Calculated properties

| compound | symmetry | functional | remark | relative energy vs. the Pmm2 ordering with 60% heteroatomic pairs [meV/atom] |
|---|---|---|---|---|
| indium gallium aluminum nitride (InGaAlN3) | I212121 | MACE-MPA-0 (machine-learned potential) | doubtful: a label or description may not fit the structure that was computed | -3.163 |